{"compound": "TS of the protolysis TiCl4(g) + HN(CH3)2(g) → Ti(N(CH3)2)Cl3(g) + HCl(g)", "system": "S = 0 pathway", "method": "ωB97X-D3(BJ)", "imaginary-mode wavenumber (magnitude) [cm^-1]": 566, "Hirshfeld partial charge summed over the first reactant's atoms [e]": -0.19}
{"compound": "the transition state of the gas-phase ligand exchange MoOCl4 + Al(CH3)3 → MoO(CH3)Cl3 + Al(CH3)2Cl", "system": "singlet path, step 1 of 2", "method": "ωB97X-D3(BJ)", "imaginary-mode wavenumber (magnitude) [cm^-1]": 70, "Hirshfeld partial charge summed over the first reactant's atoms [e]": 0.19}
{"compound": "first-order saddle point on the gas-phase protolysis pathway from Rh(CH2CHCH2)3 + HCOOH to Rh(CH2CHCH2)2(HCOO) + CH3CHCH2", "system": "S = 0 pathway", "method": "ωB97X-D3(BJ)", "imaginary-mode wavenumber (magnitude) [cm^-1]": 1292, "Hirshfeld partial charge summed over the first reactant's atoms [e]": 0.12}
{"compound": "transition state of the gas-phase abstraction Ir(EtCp)(chd) + H → Ir(cyclo[C(CHCH3)CHCHCHCH])(chd) + H2", "system": "doublet path; chd: 1,3-cyclohexadiene", "method": "ωB97X-D3(BJ)", "imaginary-mode wavenumber (magnitude) [cm^-1]": 1381, "Hirshfeld partial charge summed over the first reactant's atoms [e]": 0.03, "fragment spin population of reactant 1": 0.54}
{"compound": "the transition state of the gas-phase ligand exchange Ni(CH2CHCH2)2 + SiH2Cl2 → Ni(CH2CHCH2)Cl + SiH2ClCH2CHCH2", "system": "singlet path", "method": "ωB97X-D3(BJ)", "imaginary-mode wavenumber (magnitude) [cm^-1]": 50, "d(Ni–Si) of the additional bond between the reactants [angstrom]": 2.29, "Ni-Si Mayer bond order (extra bond between the reactants)": 0.55, "Hirshfeld partial charge summed over the first reactant's atoms [e]": 0.32}
{"compound": "transition state for the gas-phase silylation reaction Ta(CH3)3Cl2 + SiH4 → Ta(SiH3)(CH3)2Cl2 + CH4", "system": "S = 0 pathway", "method": "ωB97X-D3(BJ)", "imaginary-mode wavenumber (magnitude) [cm^-1]": 959, "d(Ta–H) of the additional bond between the reactants [angstrom]": 1.87, "Ta-H Mayer bond order (extra bond between the reactants)": 0.29, "Hirshfeld partial charge summed over the first reactant's atoms [e]": -0.07}
{"compound": "transition state for the gas-phase silylation reaction TiBr4 + SiH2Cl2 → Ti(SiHCl2)Br3 + HBr", "system": "S = 0 pathway", "method": "ωB97X-D3(BJ)", "imaginary-mode wavenumber (magnitude) [cm^-1]": 462, "d(Ti–H) of the additional bond between the reactants [angstrom]": 2.11, "Ti-H Mayer bond order (extra bond between the reactants)": 0.14, "d(Br–Si) of the additional bond between the reactants [angstrom]": 2.97, "Br-Si Mayer bond order (extra bond between the reactants)": 0.14, "Hirshfeld partial charge summed over the first reactant's atoms [e]": 0.01}
{"compound": "transition state for Si(OCH3)3(CH2CH2CH3) + cyclo[OSiH2OSiH2OSiH2OSiH2] → Si(OCH3)2(CH2CH2CH3)(OSiH2OSiH2OSiH2OSiH2OCH3) in the gas phase", "system": "singlet path; second reactant: a molecular model of a siloxane ring of four Si; surface modeled: silica", "method": "ωB97X-D3(BJ)", "imaginary-mode wavenumber (magnitude) [cm^-1]": 58, "Hirshfeld partial charge summed over the first reactant's atoms [e]": 0.10}
{"compound": "the transition state of the gas-phase silylation SiCl4 + SiH4 → SiH3SiCl3 + HCl", "system": "singlet path", "method": "ωB97X-D3(BJ)", "imaginary-mode wavenumber (magnitude) [cm^-1]": 982, "d(Si–H) of the additional bond between the reactants [angstrom]": 1.68, "Si-H Mayer bond order (extra bond between the reactants)": 0.31, "d(Cl–Si) of the additional bond between the reactants [angstrom]": 3.40, "Cl-Si Mayer bond order (extra bond between the reactants)": 0.12, "Hirshfeld partial charge summed over the first reactant's atoms [e]": -0.18}
{"compound": "transition state of the gas-phase oxygen transfer MoO2Br2 + CO → MoOBr2 + CO2", "system": "S = 0 pathway", "method": "ωB97X-D3(BJ)", "imaginary-mode wavenumber (magnitude) [cm^-1]": 578, "d(Mo–C) of the additional bond between the reactants [angstrom]": 2.06, "Mo-C Mayer bond order (extra bond between the reactants)": 0.68, "Hirshfeld partial charge summed over the first reactant's atoms [e]": -0.02}
{"compound": "TS for the homogeneous vapor-phase exchange of ligands that converts MoO2Br2 and SiH2Cl2 into MoO2BrCl and SiH2BrCl", "system": "S = 0 pathway", "method": "ωB97X-D3(BJ)", "imaginary-mode wavenumber (magnitude) [cm^-1]": 128, "Hirshfeld partial charge summed over the first reactant's atoms [e]": 0.04}
{"compound": "the transition state of the gas-phase silylation Ta(CH3)3Cl2 + Si2H6 → Ta(SiH3)(CH3)3Cl + SiH3Cl", "system": "singlet path", "method": "ωB97X-D3(BJ)", "imaginary-mode wavenumber (magnitude) [cm^-1]": 361, "d(Ta–Si) of the additional bond between the reactants [angstrom]": 2.75, "Ta-Si Mayer bond order (extra bond between the reactants)": 0.40, "d(Ta–H) of the additional bond between the reactants [angstrom]": 2.13, "Ta-H Mayer bond order (extra bond between the reactants)": 0.22, "Hirshfeld partial charge summed over the first reactant's atoms [e]": -0.08}
{"compound": "transition state of the gas-phase addition Mo((CH3)3CN)2(N(CH3)2)2 + NH3 → Mo((CH3)3CNH)((CH3)3CN)(N(CH3)2)2(NH2)", "system": "S = 0 pathway", "method": "ωB97X-D3(BJ)", "imaginary-mode wavenumber (magnitude) [cm^-1]": 1410, "d(Mo–H) of the additional bond between the reactants [angstrom]": 2.18, "Mo-H Mayer bond order (extra bond between the reactants)": 0.14, "Hirshfeld partial charge summed over the first reactant's atoms [e]": 0.14}
{"compound": "activated complex in the gas-phase reaction between CH3C(O)OH and Si(O)(OSiH3)3 yielding CH2C(O)OH and Si(OH)(OSiH3)3", "system": "doublet path; second reactant: a molecular model of a non-bridging oxygen, which is an Si-O radical; surface modeled: silica", "method": "ωB97X-D3(BJ)", "imaginary-mode wavenumber (magnitude) [cm^-1]": 1030, "Hirshfeld partial charge summed over the first reactant's atoms [e]": 0.20, "fragment spin population of reactant 1": 0.35}
{"compound": "TS for the homogeneous vapor-phase exchange of ligands that converts Ta(CH3)3Cl2 and Si2H6 into TaH(CH3)2Cl2 and CH3SiH2SiH3", "system": "S = 0 pathway", "method": "ωB97X-D3(BJ)", "imaginary-mode wavenumber (magnitude) [cm^-1]": 235, "d(Ta–Si) of the additional bond between the reactants [angstrom]": 2.85, "Ta-Si Mayer bond order (extra bond between the reactants)": 0.36, "Hirshfeld partial charge summed over the first reactant's atoms [e]": 0.04}
{"compound": "TS for the homogeneous vapor-phase exchange of ligands that converts MoOF4 and SiH(CH3)3 into MoH(O)F3 and SiF(CH3)3", "system": "S = 0 pathway", "method": "ωB97X-D3(BJ)", "imaginary-mode wavenumber (magnitude) [cm^-1]": 184, "d(Mo–Si) of the additional bond between the reactants [angstrom]": 3.05, "Mo-Si Mayer bond order (extra bond between the reactants)": 0.21, "Hirshfeld partial charge summed over the first reactant's atoms [e]": -0.11}